DFT results

At the RPBE level, a Ge dangling bond (backed by two Ge and one O) near the interface of Al2O3 on Ge(001) (0.9 Å into the Ge from interface 1, the upper (001) face of Ge against Al2O3, total charge 0, reaction: Ge• + HF → Ge-F + H) (remark: one path at one site in one model; the released atom ends up bonded, not free; the products have a lower arrangement; a carrier stays in the bands, so the reacting atoms have another charge; not checked against measurements) shows a reverse energy barrier of 1.01 eV and a reaction energy, ΔE of -0.05 eV.

At the PBE0-D3(BJ)/SMD//B3LYP-D4 level, NH4⁺-assisted cleavage by F⁻ of the Ge–Si bond in a GeH(SiH3)(OH)-SiH3 cluster representing SiGe in water (with 3 extra waters treated explicitly, 1 mol L⁻¹ preassembled etchant, direct pathway involving no adduct) (remark: this method missed its lab check; no saddle was found, so a constrained structure stands in for it) shows a Gibbs energy at 25 °C of transition state 1 (Ge–F formation with Ge–Si scission) with respect to the infinitely separated reactants of 136.2 kJ mol⁻¹.

At the PW6B95-D3(BJ)//ωB97X-D3(BJ) level, the protolysis reaction RhCl(PF3)2(g) + (CH3)2NNH2(g) → Rh(CH3N(CH3)NH)(PF3)2(g) + HCl(g) (remark: the same calculation in ωB97M-V missed its lab check on transition metals' reaction enthalpies) shows a ΔH_r(T = 298 K) of -17.0 kJ mol⁻¹.

At the r2SCAN+rVV10 on rev-vdW-DF2 geometries level, an ordered monolayer of the alkyne C14H26 (R-C≡CH → RCC* + ½ H2, R = dodecyl) on (111) face of bare gold (5.49 molecules/nm², 2 per cell) (remark: this kind of calculation missed its lab check; such changes were mostly too negative; without the herringbone reconstruction) shows a ΔΦ of -2.23 eV.

At the r2SCAN+rVV10 level, a W atom (in Cl2OW; bonded to O and 2 Cl, and to 2 O of the surface) of reacted WOCl4 (split into Cl2OW (on Al and O) and 2 × Cl (on Al)) on bare α-Al2O3(0001) (coverage 0.73 per nm²) (remark: other products may be lower) shows a d(W–O) of 1.68 Å, a minimum bond distance r_min(W–Cl) of 2.24 Å, a longest W-Cl bond distance of 2.57 Å, a minimum W–O bond distance to the substrate of 1.76 Å, a maximum bond length r_max(W–O_surf) of 2.03 Å and a vertical distance above the highest heavy atom of the adsorbate-free surface of 2.1 Å.

According to DD-PBE0 on HSE06 geometries, the complex formed by boron on the aluminum site and yttrium on the aluminum site in AlN (charge -1, spin 1/2, about Cs symmetry, nucleus: Al with 4 N at 1.88 to 1.92 Å and 1 B at 2.39 Å, 2.39 Å from the atom with the most spin, mean of 2 alike) (remark: the sign means little, as η is near 1) has a ²⁷Al nuclear quadrupole coupling constant (NQCC) of 1.94 MHz.

At the HSE level, the complex formed by aluminum on the hafnium site and tungsten on the hafnium site in monoclinic HfO2 [P2_1/c] (charge -1, spin 1, about C1 symmetry, nucleus: W with 7 O at 2.04 to 2.20 Å, part of the defect and with the most spin) shows a local spin population from Voronoi analysis of 1.519 electrons, an atomic s spin population ρ_s (PAW sphere) of 0.070 electrons, a N_p↑ − N_p↓ in the atom's PAW sphere of 0.006 electrons, a N_d↑ − N_d↓ in the atom's PAW sphere of 1.442 electrons and a N_f↑ − N_f↓ in the atom's PAW sphere of 0.001 electrons.

At the GGA-PBEsol level, cadmium-doped wurtzite ZnO (8.33% of cation sites) ((0001) film under +2% biaxial strain, one quasirandom Zn44Cd4O48 supercell, lowest of the unconstrained polarization-reversal paths found, 48 f.u. reversed) (remark: not checked against measurements) shows a ferroelectric switching barrier of 49.5 meV per formula unit.

According to PW6B95-D3(BJ)//ωB97X-D3(BJ), the product complex for the gas-phase abstraction reaction Al(CH3)3 + O → Al(CH2)(CH3)2 + OH (multiplicity = 3) (remark: not checked against measurements) has a relative enthalpy at 298 K (vs. separated reactants) of -228.5 kJ mol⁻¹.

According to r²SCAN, an O atom (bonded to 2 In and 2 Ga; 3.55 Å from the defect) at an O vacancy holding two H (charge 0; as two H on metals; the missing O was bonded to 2 In and 2 Ga; nearest metals Ga at 2.2 Å, Ga at 2.2 Å, In at 2.3 Å, In at 2.8 Å and In at 3.4 Å) in amorphous InGaO_x (In/Ga = 1/1) (remark: not checked against measurements; a learned potential made the glass; with the core hole its sign may differ) has an initial-state O 1s core-level binding energy shift relative to the O average in the defect-free film of 0.53 eV and an initial-state O 1s core-level binding energy shift relative to the same atom in the defect-free structure of 0.08 eV.

At the r²SCAN level, an In atom (bonded to 5 O at 2.11 to 2.19 Å) in amorphous multicomponent oxide with In, Ga and Zn cations in a mole ratio of 2:3:1 (quenched sample no. 6, free of defects) (remark: such values missed their lab check, which had only other elements; a learned potential made the glass) shows a ¹¹⁵In quadrupolar coupling constant C_Q of 317 MHz and an asymmetry η_Q of the quadrupole coupling tensor of 0.25.

According to r²SCAN, a W atom (bonded to 1 O at 2.09 Å, 6 W at 2.50 to 3.14 Å and 1 La at 3.41 Å; bonded to the added La; in the electrode's outer plane that the polarization points towards) at La on Hf's site (2.4 Å into the orthorhombic Hf0.5Zr0.5O2 from the electrode's outer plane that the polarization points towards) in a stack of orthorhombic Hf0.5Zr0.5O2 film between (001)-oriented tungsten electrodes (remark: one small model of the interface) has a W Bader charge (ground state) of 0.10 e.

At the HSE06 on r2SCAN geometries level, an H atom (neighbours Zn at 1.67 Å (which has 3 O), Zn at 1.68 Å (4 O); nearest O at 2.56 and 2.63 Å) at interstitial H (charge -1; as H on metal; nearest metals Zn at 1.7 Å, Zn at 1.7 Å, In at 3.2 Å, In at 3.2 Å and Zn at 3.5 Å) in amorphous multicomponent oxide with In, Ga and Zn cations in a mole ratio of 2:1:2 (remark: such values missed their lab check, which had only other elements; a learned potential made the glass; usually not the lowest form at this charge; the sign means little, as η is near 1) shows a ²H quadrupole coupling C_Q (eQV_zz/h) of 0.046 MHz and an asymmetry η_Q of the quadrupole coupling tensor of 0.94.

At the r2SCAN+rVV10 level, the band of the C-H stretch of CH bonded to two C and Ru (4 modes per cell) at the reacting site after the step C5H5* → C5H4* + H* (earlier: Cp is adsorbed alone) on clean (0001) surface of ruthenium (supercell cross-section 1.0 nm²) (remark: not checked against measurements; the product may have lower forms) shows an IR intensity per cell with the field normal to the surface of 0.3 km/mol.

At the HSE06 ΔSCF on r2SCAN geometries level, a Zn atom (neighbours O at 1.97, 2.03 and 2.14 Å; H at 1.55 Å; nearest metal Ga at 2.90 Å; 1.55 Å from the defect) at interstitial H (charge -1; as H on metal; nearest metals Zn at 1.6 Å, Zn at 2.2 Å, Zn at 2.4 Å, Zn at 2.8 Å and Ga at 2.8 Å) in amorphous GaZnO_x (Ga/Zn = 1/1) (remark: not checked against measurements; a learned potential made the glass; usually not the lowest form at this charge; includes a lasting rearrangement of the glass; without the cell's charged background, about 0.2 eV higher per unit of positive charge) shows a Zn 2p binding energy relative to the average for zinc in the defect-free film of 0.32 eV.

According to LC-ωPBE-D3(BJ)/SMD//B3LYP-D4, the aqueous cleavage of the Si-N bond of Si(OSi(OH)3)(OH)2-NHSiH3 (a cluster model of nitride with silica on it) by water (helped by NH3) (3 additional explicit H₂O, etchant at 1 mol L⁻¹, associative reaction path) (remark: this method missed its lab check; in ωB97M-V/SMD it lies below a neighboring minimum, so is no barrier from that side) has a relative Gibbs energy of TS3 (Si-N scission, 25 °C, separated reactants = 0) of 22.8 kJ mol⁻¹.

According to HISS, a near-interface Ga vacancy, Al2SiO5 on (0001) GaN (3.5 Å inside GaN from its Ga-polar (0001) interface with Al2SiO5 (interface 1), bonded to 4 N) (remark: one site in one model; the same calculation in HSE06 missed its lab check) has a defect effective U parameter centered on charge state -1 of 0.31 eV and a defect effective U parameter centered on charge state -2 of 0.56 eV.

At the r2SCAN molecular dynamics level, the Si knock-on in Si2N2O (sinoite structure, c < b < a, PKA bonded to 3 N and 1 O, 200-atom cell, 0 K, launched about 3° off one of its bond axes, towards that neighbour, 3° from the nearest bond direction, 97° from c, impact parameter 0.1 Å to the O atom 1.6 Å ahead, single trajectory at E_PKA = 32.6 eV) shows a PKA kinetic energy at t = 37.39 fs of 0.93 eV, a PKA kinetic energy at t = 56.9 fs of 0.30 eV, a PKA kinetic energy at t = 82 fs of 0.80 eV, a PKA kinetic energy at t = 123.86 fs of 0.04 eV, a PKA kinetic energy at t = 184.96 fs of 0.08 eV and a PKA kinetic energy at t = 276.7 fs of 0.01 eV.

According to r²SCAN, S diffusion in the Ir bulk (remark: this method missed its lab check) has a Q (formation + migration) of 2.72 eV.

At the PBEsol on r2SCAN geometries level, Y on Ta's site in TaSi2 [P6222] (remark: not checked against measurements) shows a dissolution energy of Y with elemental bulk Y and Ta as reference states of 1.36 eV.

According to HSE, the O interstitial near the interfaces of a HfO2/SiO2/Si(110) gate stack (4.1 Å into the amorphous HfO2 from interface 3, the second interface of SiO2 with HfO2, bonded to 2 Hf + 1 O at charge 0, bonded to 3 Hf at charge -2) (remark: one site in one model; the defect moves or rebonds away from this site; its depth differs with its charge) has a total spin magnetization in charge state -2 of 0.00 Bohr magnetons, a d_min of the O atom (bond to Hf, q = -2) of 2.053 Å and an IAO charge of the O atom, charge state -2 of -0.78 e.

According to HSE, the complex formed by tungsten on the hafnium site and a hydrogen interstitial in ordered Hf0.5Zr0.5O2 [Pc] (polar orthorhombic phase, Hf and Zr in alternate (001) planes, charge -1, spin 1, about C1 symmetry, nucleus: O with 2 Zr at 2.01 to 2.14 Å, 1 W at 2.05 Å and 1 H at 2.30 Å, 2.05 Å from the atom with the most spin) (remark: the sign means little, as η is near 1) has an e²qQ/h for ¹⁷O of 2.45 MHz and an asymmetry of the EFG tensor of 0.90.

According to r2SCAN-D4//ωB97X-D3(BJ), the gas-phase dissociation LaCl2(OtBu) → LaCl2 + OtBu (remark: not checked against measurements) has a 0 K bond dissociation energy of 4.86 eV.

At the r²SCAN level, In_Hf near the a-HfO2/a-InGaZn4O7 interface (at a depth of 1.1 Å in amorphous HfO2 from interface 2, 6-fold coordinated by O) (remark: one site in one model; involves a charge at which the stack's own anions bond to each other; not converged with the cell's size; the same calculation in HSE06 missed its lab check) shows a defect effective U parameter centered on charge state 0 of -0.08 eV.